Calculated properties

Within r2SCAN+rVV10, the reaction Ru(EtCp)2 → C14H17Ru* + H* (by C-H scission, on the surface's metal atoms; Ru(EtCp)2 = bis(ethylcyclopentadienyl)ruthenium) at a full inhibitor layer of aniline (bound by aniline → C6H6N* + ½ H2; 4.0 per nm²), less one molecule per cell, on Ru(0001), with a quarter layer of O in hcp hollows (2×2) (1.76 nm² cell) (remark: not checked against measurements) is found to have a transition-state energy (relative to the separated reactants) of 0.23 eV, an activation barrier (from the adsorbed state) of 1.10 eV, a shift of the transition-state energy by the inhibitor (inhibited less uninhibited surface, each at its best site) of 1.33 eV and a reaction energy (from the separated reactants to the adsorbed products) of -0.06 eV.
Within r2SCAN+rVV10, the reaction [C4H3S]* + Mo(CO)6 → [C4H3S]Mo(CO)5* + CO at a full inhibitor layer of thiophene (bound by thiophene → C4H3S* + ½ H2; 3.9 per nm²) on clean (100) surface of TiN (simulation cell cross-section 1.78 nm²) (remark: not checked against measurements) is found to have a transition-state energy (relative to the separated reactants) of 0.61 eV.
Within optB88-vdW//r2SCAN+rVV10, the reaction Mo(NtBu)2(NMe2)2 → Mo(NtBu)(NMe2)2* + NtBu* (Mo(NtBu)2(NMe2)2 = bis(tert-butylimido)bis(dimethylamido)molybdenum) at a full inhibitor layer of butanethiol (bound by BuSH → C4H9S* + ½ H2; 6.1 per nm²) on bare W(110) (1.48 nm² cell) (remark: not checked against measurements; a surface atom is drawn up, over an unknown barrier; the top may be a constrained point on the way into the layer) is found to have a transition-state energy (relative to the separated reactants) of 8.65 eV and a shift of the transition-state energy by the inhibitor (inhibited less uninhibited surface, each at its best site) of 13.14 eV.
The reaction O-H* + Hf(MeCp)2Me(OMe) → O-Hf(MeCp)2(OMe)* + CH4 (Hf(MeCp)2Me(OMe) = methoxo(methyl)bis(methylcyclopentadienyl)hafnium) at a full inhibitor layer of ethanol (bound by EtOH + OH* → C2H5O* + H2O; 5.9 per nm²), less one molecule per cell, on amorphous HfO2 with 6.7×10¹⁴ OH/cm² (simulation cell cross-section 1.19 nm²) was studied in rev-vdW-DF2//r2SCAN+rVV10 (remark: not checked against measurements; a spectator ligand has slipped on or left its metal; one patch of a glass that a learned potential made), where its transition-state energy (relative to the separated reactants) equals 1.79 eV, its activation barrier (from the adsorbed state) equals 2.60 eV, its shift of the transition-state energy by the inhibitor (inhibited less uninhibited surface, each at its best site) equals 2.19 eV, its reaction energy (from the separated reactants to the adsorbed products) equals 0.02 eV and its reaction energy (from the separated reactants to the separated products) equals -0.13 eV.
Within rev-vdW-DF2//r2SCAN+rVV10, the reaction [C7H5O2]* + HfCl4 → Cl* + [C7H5O2]HfCl3* at a full inhibitor layer of benzoic acid (bound by PhCOOH → C7H5O2* + ½ H2; 5.4 per nm²) on bare Cu(111) slab (simulation cell cross-section 1.48 nm²) (remark: not checked against measurements; an inhibitor lifts off the surface, over an unknown barrier; from a constrained structure, not a true saddle; includes a rearrangement of the surface; the top may be a constrained point on the way into the layer) is found to have a transition-state energy (relative to the separated reactants) of 1.48 eV.
Within rev-vdW-DF2//r2SCAN+rVV10, the reaction O-H* + Ru(EtCp)2 → O-Ru(EtCp)* + EtCpH (Ru(EtCp)2 = bis(ethylcyclopentadienyl)ruthenium) at a full inhibitor layer of benzoic acid (bound by PhCOOH + OH* → C7H5O2* + H2O; 3.4 per nm²) on amorphous SiO2 with 4.1 OH per nm² (1.45 nm² cell) (remark: not checked against measurements; from a constrained structure, not a true saddle; one patch of a glass that a learned potential made; the slab has a lower form) is found to have a transition-state energy (relative to the separated reactants) of 6.29 eV and an activation barrier (from the adsorbed state) of 6.98 eV.